[PET-OMat-S (machine-learned potential)] RbMnVBr6 (P312): shear modulus (Hill average) = 6.04 GPa, Young's modulus (Hill average) = 15.84 GPa, elastic constant C11 = 31.60 GPa, elastic constant C12 = 14.12 GPa, elastic constant C13 = 9.00 GPa, elastic constant C33 = 13.38 GPa